Simulation summary

r²SCAN+rVV10 predicts that CuZn(110)/TaN-terminated Ta2N(−12−11) (ε-Fe2N type) has a work of separation of 3.08 J/m², a work of adhesion (at most twice the metal's surface energy) of 3.08 J/m², a contact angle of 25 degrees and a spacing of 2.09 Å.